1. MgPd₄Au₄(301) (I4/mmm, tetragonal): RPBE (remark: on (301), next to Au, Mg and Pd) RPBE energy barrier for dissociative chemisorption of O₂(g) 0.21 eV, ΔE‡(O₂* dissociation, RPBE) 0.39 eV, ETS for O₂ dissociation in RPBE 0.21 eV, RPBE dissociative adsorption energy of O₂ (adjacent fragments) -1.40 eV
2. Cu₇Ge(111) (Fm3̄m, cubic): RPBE (remark: on the Cu side of (111), nearest to Cu) RPBE energy barrier for dissociative chemisorption of O₂(g) 0.10 eV
3. La₃Pd₄(145̄0) (R3̄, rhombohedral): RPBE (remark: on (14−50)) RPBE energy barrier for dissociative chemisorption of O₂(g) 0.00 eV
4. Ag₆ZnGa(112) (P4/mmm, tetragonal): RPBE (remark: on (112), next to Ag and Zn) RPBE energy barrier for dissociative chemisorption of O₂(g) 0.05 eV
5. HfCu (Cmcm), (010) surface: the study of a molecule's splitting in DFT (RPBE, on a path from the gas that only a learned potential relaxed) (remark: on (010)) RPBE energy barrier for dissociative chemisorption of O₂(g) 0.00 eV
6. Ca₂Pt₇GaP₃(116) (I4̄m2, tetragonal): RPBE (remark: on (116), with the saddle 0.78 eV below the gas) RPBE energy barrier for dissociative chemisorption of O₂(g) 0.00 eV
7. YRhIn₅(112) (P4/mmm, tetragonal): RPBE (remark: on (112)) RPBE energy barrier for dissociative chemisorption of O₂(g) 0.00 eV
8. beta-MgPd₃(111): RPBE (remark: on (111)) RPBE energy barrier for dissociative chemisorption of O₂(g) 0.00 eV
9. CsCl-type ScCu(110): the study of a molecule's splitting in DFT (RPBE, on a path from the gas that only a learned potential relaxed) (remark: on (110)) RPBE energy barrier for dissociative chemisorption of O₂(g) 0.00 eV
10. Pd₂PbBi(001) (Cm, monoclinic): RPBE (remark: on the Pb side of (001), next to Pb and Pd) RPBE energy barrier for dissociative chemisorption of O₂(g) 0.32 eV, ETS for O₂ dissociation in RPBE 0.30 eV, RPBE dissociative adsorption energy of O₂ (adjacent fragments) -1.71 eV
11. YPdGe(031) (Imm2, orthorhombic): RPBE (remark: on the Y3PdGe2 side of (031), with the saddle 3.35 eV below the gas) RPBE energy barrier for dissociative chemisorption of O₂(g) 0.00 eV
12. SrCuBi(0001) (P6₃/mmc, hexagonal): RPBE (remark: on (0001), with the saddle 3.11 eV below the gas) RPBE energy barrier for dissociative chemisorption of O₂(g) 0.00 eV
13. Hf₂GeSb₃(001) (P4̄m2, tetragonal): RPBE (remark: on (001), nearest to Sb) RPBE energy barrier for dissociative chemisorption of O₂(g) 0.02 eV